{"formula": "Cd-doped m-ZrO2 (P21/c), 6.25 cat% Cd, with 3.12% compensating O vacancies", "case": "zero pressure, one Zr30Cd2O62 SQS", "xc": "r2SCAN meta-GGA", "remark": "not checked against measurements", "tr(ε_∞)/3": 4.77}
{"formula": "SiO2/GaN system (polar GaN orientations)", "case": "O atom (bonded to 2 Si at 1.61 to 1.63 Å with an angle of 143°; 4.8 Å from the defect's centre; 3.2 Å into the amorphous SiO2 from the interface at the Ga face (0001) of GaN) at an O vacancy (charge 0; 1.2 Å into the amorphous SiO2 from the interface at the Ga face (0001) of GaN) in a stack", "xc": "PBEsol ΔSCF on HSE06 geometries", "remark": "atoms' shifts narrowly missed their lab check; one small model of the interface", "O 1s binding energy shift relative to the average inside the defect-free amorphous SiO2 [eV]": -0.20, "initial-state O 1s CLS vs. the mean line of the defect-free a-SiO2 interior [eV]": 0.04, "final-state shift ΔE_FS(O 1s) vs. the mean line inside a-SiO2 without the defect [eV]": -0.24}